Crystal	Space group	Case	Method	Remark	Result
rhombohedral Ta2CSn	R-3m	-	DFT (PBEsol)	-	bulk resistivity × MFP, c direction 8.388 10⁻¹⁶ Ω m²
CaLaPdCu	F-43m	-	MACE-MPA-0 (machine-learned potential)	-	aggregate compressional wave velocity VP 3.538 km s⁻¹; transverse sound velocity vt of the polycrystalline aggregate 1.756 km s⁻¹; elastic Debye temperature θD 203.9 K
tetragonal B7N5P2	I-4m2	-	r2SCAN meta-GGA	doubtful	hole effective mass (harmonic mean over directions) 0.412 mₑ
monoclinic AlIn2PSb2	Cm	under 4 GPa	DFT (PBEsol)	-	lowest zone-center optical phonon frequency (negative if imaginary) 37.76 cm⁻¹
Mo3Cr	Immm	-	HSE06 hybrid DFT	-	theoretical bandgap energy 0.00 eV
tetragonal Be4CsP3	P4/mmm	uniaxial [100] strain of +1%	r2SCAN meta-GGA	-	unit cell dimension c 10.08 Å; ρ_calc 3.155 g/cm3; average nearest-neighbor distance ⟨dNN⟩ 2.366 Å; min. Be–1NN distance 2.161 Å; longest Be bond length in the first coordination shell 2.802 Å; average lateral strain -0.131 %
monoclinic BiScCs2Te4	P2/m	-	SCAN	-	theoretical bandgap energy 1.65 eV
cubic SrBa	Pm-3m	-	r2SCAN+D4	-	mean atomic volume 60.2 Å3/atom
PtTeCl2	P21/m	-	rVV10	-	average electron effective mass 0.43 mₑ
hexagonal SnPd	P63/mmc	-	BLYP	-	electronic DOS in a window of about ±0.2 eV centered on the Fermi energy 0.618 states/eV per atom; average vF 6.615 10⁵ m/s
orthorhombic Sr4SeTe3	Cmmm	-	DFT (PBEsol)	-	bulk modulus K 38 GPa
trigonal Al2InN3	P3m1	ε = +3% along [0001], all other strain components zero	DD-RSH-CAM	-	theoretical bandgap energy 2.27 eV
monoclinic SnCdSiO5	C2/c	under 8 GPa	HSE06 hybrid DFT	-	a-axis length 6.542 Å; b lattice parameter 8.645 Å; unit cell dimension c 7.098 Å; ρ_calc 6.115 g/cm3; average nearest-neighbor distance ⟨dNN⟩ 1.769 Å; min. Si–1NN distance 1.623 Å
cubic Al4Ni3Rh	Im-3m	-	HSE06 hybrid DFT	-	lowest zone-center optical phonon frequency (negative if imaginary) 120.5 cm⁻¹
tetragonal NiPd2	I4/mmm	uniaxial [001] strain of +1%	EAM (force field)	-	lowest zone-center optical phonon frequency (negative if imaginary) 114.2 cm⁻¹
orthorhombic Li2GeSe2Te	Imm2	under biaxial strain of +1.5% in the (001) plane	r2SCAN meta-GGA	without LO-TO splitting	highest Γ-point phonon frequency 353 cm⁻¹